Computed values

compound  system  method  remark  initial-state oxygen 1s core-electron binding energy minus its mean value in the film without defects [eV]  initial-state O 1s core-level binding energy shift relative to the same atom in the defect-free structure [eV]
a-InGaZnO4 (low density, 5.53 g/cc)  O atom (bonded to 2 In and 1 Ga; 3.90 Å from the defect) at interstitial H (charge -1; as a hydroxyl; nearest metals In at 2.5 Å, In at 2.7 Å, Zn at 2.7 Å, In at 2.7 Å and In at 2.9 Å)  r2SCAN  not checked against measurements; a learned potential made the glass; metals trap two of the electrons, and in HSE06 such forms are almost never as stable as charge +1; includes a lasting rearrangement of the glass; without the cell's charged background, about 0.2 eV higher per unit of positive charge; with the core hole its sign may differ  -0.48  -0.45
In-Ga-Zn oxide (amorphous, 2:2:1 metal atomic ratio)  O atom (bonded to 2 Ga and 1 Zn; 3.20 Å from the defect) at interstitial H (charge +1; as a hydroxyl; nearest metals Ga at 2.3 Å, Ga at 2.5 Å, Zn at 2.6 Å, In at 2.7 Å and Zn at 3.2 Å)  r2SCAN  not checked against measurements; a learned potential made the glass; without the cell's charged background, about 0.2 eV higher per unit of positive charge; with the core hole its sign may differ  -0.33  0.21
In-Ga-Zn oxide (amorphous, 5:1:6 metal atomic ratio)  O atom (bonded to 1 In and 2 Zn; 2.65 Å from the defect) at an O vacancy (charge +2; the missing O was bonded to 2 In and 2 Zn; nearest metals In at 2.2 Å, Zn at 2.2 Å, Zn at 2.2 Å, In at 2.3 Å and Zn at 3.6 Å)  r2SCAN  not checked against measurements; a learned potential made the glass; includes a lasting rearrangement of the glass; without the cell's charged background, about 0.2 eV higher per unit of positive charge; with the core hole its sign may differ  0.04  0.28
amorphous InZnO_x (In/Zn = 1/3)  O atom (neighbours Zn at 1.98 Å (which has 3 O), Zn at 1.98 Å (4 O), Zn at 2.00 Å (4 O), In at 2.13 Å (6 O); 3.24 Å from the defect) at interstitial H (charge -1; as H on metal; nearest metals Zn at 1.6 Å, Zn at 1.7 Å, Zn at 2.6 Å, Zn at 2.6 Å and Zn at 2.8 Å)  r2SCAN  not checked against measurements; a learned potential made the glass; usually not the lowest form at this charge; includes a lasting rearrangement of the glass; without the cell's charged background, about 0.2 eV higher per unit of positive charge; with the core hole its sign may differ  0.51  0.36
amorphous In-Ga oxide (In:Ga = 1:1)  O atom (bonded to 4 In; 2.68 Å from the defect) at an O vacancy holding one H (charge +1; as H on metal; the missing O was bonded to 1 In and 2 Ga; nearest metals Ga at 1.8 Å, In at 2.0 Å, Ga at 2.7 Å, Ga at 3.0 Å and In at 3.2 Å)  r2SCAN  not checked against measurements; a learned potential made the glass; without the cell's charged background, about 0.2 eV higher per unit of positive charge; with the core hole its sign may differ  -0.27  -0.05